When Ag on a lattice site next to a H interstitial in Si (total magnetic moment 1 μB for q = -1 and 0 μB for q = -2) is calculated with r²SCAN (remark: one charge would lose its carrier to a band; this level is far from its measurements; such values missed their lab check), the relaxation energy (charge -1, from the geometry of charge -2) is 0.09 eV, the Huang Rhys factor (charge -1, from the geometry of charge -2) is 4.3, the effective phonon energy (charge -1, along the -1/-2 configuration coordinate) is 20 meV, the relaxation energy (charge -2, from the geometry of charge -1) is 0.09 eV, the Huang Rhys factor (charge -2, from the geometry of charge -1) is 4.4 and the effective phonon energy (charge -2, along the -1/-2 configuration coordinate) is 20 meV.